Computed values

| Crystal | Space group | Case | Functional | Result |
|---|---|---|---|---|
| Cu2ZnSiS4 | Pc | S 2p3/2 core level | hybrid DFT (HSE06) | binding energy from the valence band top 161.38 eV |
| CuPt-type GaInP2 | - | P 2p3/2 level | hybrid DFT (HSE06) | binding energy from the valence band top 128.00 eV |
| monoclinic Ga2S3 | - | S 2p3/2 level | hybrid DFT (HSE06) | binding energy from the valence band top 160.70 eV |
| Sr3ZnIrO6 (strontium zinc iridium oxide) | C2/c, monoclinic | Ir 4f7/2 level | hybrid DFT (HSE06) | binding energy from the valence band top 60.21 eV |
| Cu3Ta7O19 (copper tantalum oxide) | P6_3/m, hexagonal | Cu 2p3/2 level | hybrid DFT (HSE06) | binding energy from the valence band top 929.25 eV |
| AgCu2PS4 | Pmn2_1, orthorhombic | Ag 3d level, reference: silver, in space group 225 | DFT (r2SCAN) | binding energy from the valence band top 367.97 eV; binding energy shift -0.33 eV; initial state part of the shift -1.16 eV; screening part of the shift 0.84 eV |
| β-GaS | P6_3/mmc, hexagonal | S 2p3/2 level | hybrid DFT (HSE06) | binding energy from the valence band top 161.29 eV |
| luzonite-type As4Ga3In | - | In 3d5/2 level | hybrid DFT (HSE06) | binding energy from the valence band top 441.24 eV |
| Zn4Se3S | P-43m | S 2p core level, reference: 2H-TaS2, in space group 194 | DFT (r2SCAN) | binding energy from the valence band top 161.24 eV; binding energy shift 0.43 eV; initial state part of the shift -0.21 eV; screening part of the shift 0.64 eV |
| Sr5Nb4O15 (strontium niobium oxide) | P-3c1, trigonal | Sr 3d level, reference: strontium, in space group 225 | DFT (r2SCAN) | binding energy from the valence band top 131.01 eV; binding energy shift -3.19 eV; initial state part of the shift -4.84 eV; screening part of the shift 1.66 eV |
| B9MgN | R-3m, rhombohedral | B 1s level | hybrid DFT (HSE06) | binding energy from the valence band top 186.81 eV |
| NASICON-type O24P6SrZr4 | - | O 1s level, reference: IrO2, in space group 136 | DFT (r2SCAN) | binding energy from the valence band top 529.08 eV; binding energy shift -0.92 eV; initial state part of the shift -3.63 eV; screening part of the shift 2.71 eV |